a free-standing (111) film of 5 cation layers cut from monoclinic (P21/c) HfO2, 2×1 cell, bare
functional: r2SCAN+rVV10
remark: not checked against measurements
surface stress f along the 14.52 Å cell axis (f > 0 for tension): 4.85 N/m
τ⊥ (surface stress normal to the 14.52 Å cell edge, tension positive): 2.10 N/m
unsigned shear surface stress along the cell's 14.52 Å side: 1.45 N/m